First-principles data

amorphous InGaZnO4 of low density (5.24 g/cm³), O atom (bonded to 1 Ga and 3 Zn; 2.97 Å from the defect) at an O vacancy holding one H (charge -1; as H on metal; the missing O was bonded to 2 Ga and 1 Zn; nearest metals Ga at 1.8 Å, Ga at 1.9 Å, Zn at 2.4 Å, Zn at 3.1 Å and Zn at 3.3 Å) by r2SCAN meta-GGA (remark: not checked against measurements; a learned potential made the glass; metals trap two of the electrons, and in HSE06 such forms are almost never as stable as charge +1; without the cell's charged background, about 0.2 eV higher per unit of positive charge; with the core hole its sign may differ) → initial-state O 1s binding-energy shift (relative to its element's mean in the defect-free film) 0.07 eV, initial-state O 1s binding-energy shift (relative to the same atom without the defect) 0.20 eV
gas-phase dissociation TiMeF3 → TiF3 + CH3 by PBE0-D3(BJ)//ωB97X-D3(BJ) (remark: not checked against measurements) → bond dissociation energy at 0 K 2.40 eV
adsorbed CH2C(C)CH2O on Ru(10-15) by r2SCAN+rVV10//rev-vdW-DF2 (remark: the same calculation in rev-vdW-DF2 missed its lab check) → formation energy (against CH4(g), H2O(g) and H2(g)) 3.13 eV
2H-moly disulfide (P6_3/mmc), vacancy-oxygen pair (V_S–O_S), 2H polytype, lattice parameters from experiment, C3v defect in the 0 charge state by r2SCAN meta-GGA → mean distance from O to 3 Mo neighbours (for the defect's O) 2.041 Å, net spin moment 0 μB
single Pt atom on suspended graphene with a one-ring pore (six C atoms removed) and O substituted at its 6 rim sites by rev-vdW-DF2 on r2SCAN+rVV10 geometries (remark: not checked against measurements) → barrier to pass through the sheet from where it lands 2.08 eV
gaseous MoO2Cl2(SMe2), name: dichloro(dimethyl sulfide)dioxomolybdenum by ωB97X-D3(BJ) → Hirshfeld charge on the Mo atom 0.80 e, Hirshfeld charge on each O atom -0.32 e, least positive Hirshfeld charge on one Cl atom -0.24 e, most positive Hirshfeld charge on one Cl atom -0.21 e, Hirshfeld charge on the dimethyl sulfide ligand 0.30 e
metathesis reaction NbCl5(g) + SiH3N(CH3)2(g) → Nb(N(CH3)2)Cl4(g) + SiH3Cl(g) by CCSD(T)//ωB97X-D3(BJ) (remark: not checked against measurements) → reaction enthalpy at 298 K -53.0 kJ/mol
a-In–Ga–Zn–O with cation ratio In:Ga:Zn = 4:1:1, O atom (neighbours Ga at 1.90 Å (which has 5 O), In at 2.01 Å (5 O), In at 2.07 Å (6 O)), pristine, quenched model 3, 1 eV broadening, energies calibrated against the measured ZnO peak by r2SCAN with a full core hole (remark: such values missed their lab check; a learned potential made the glass) → onset of the O K-edge absorption (where the cross-section reaches 0.25 Mb) 531.76 eV, centroid of the O K-edge absorption (over 528 to 548 eV) 538.52 eV, peak energy of the O K-edge absorption (1st of 2 peaks) 534.0 eV, peak energy of the O K-edge absorption (2nd of 2 peaks) 537.4 eV
a-In–Ga–Zn–O with cation ratio In:Ga:Zn = 1:3:6, O atom (bonded to 1 In and 3 Zn; 3.27 Å from the defect) at an O vacancy (charge +2; the missing O was bonded to 1 Ga and 3 Zn; nearest metals Ga at 2.1 Å, Zn at 2.4 Å, Zn at 2.4 Å, Zn at 2.6 Å and Zn at 2.9 Å) by r2SCAN meta-GGA (remark: not checked against measurements; a learned potential made the glass; includes a lasting rearrangement of the glass; without the cell's charged background, about 0.2 eV higher per unit of positive charge; with the core hole its sign may differ) → initial-state O 1s binding-energy shift (relative to its element's mean in the defect-free film) 0.21 eV, initial-state O 1s binding-energy shift (relative to the same atom without the defect) 0.02 eV
e + CHClI2 → H + CClI2+ + 2e (dissociative ionization, gas phase) by B2GP-PLYP-D3(BJ)//ωB97X-D3(BJ) (remark: this method's mean absolute error is over its lab check's limit) → thermochemical threshold energy at 0 K 11.33 eV
zinc-blende indium monophosphide, silicon-phosphorus pair (Si_In–P_In), charge +1, Cs symmetry, atom: the defect's Si, with 4 P as neighbours by r2SCAN meta-GGA (remark: the defect has a further local mode, which wasn't calculated; further local modes may be missing) → on-site force constant (stiffest axis, with all other atoms held) 15.1 eV/Å², on-site force constant (middle axis, with all other atoms held) 11.7 eV/Å², on-site force constant (softest axis, with all other atoms held) 10.6 eV/Å²
aqueous ligand substitution [MoOCl(OH)2(H2O)2] + H⁺ + Cl⁻ → [MoOCl2(OH)(H2O)2] + H2O by ωB97M-V/SMD//B3LYP-D4 with no outer waters and a literature proton hydration energy (remark: not checked against measurements, and ωB97M-V/SMD's mean absolute error on binding constants is 8.1 log units) → log10 of the equilibrium constant at 25 °C 4.7, standard Gibbs energy of reaction at 25 °C -26.7 kJ/mol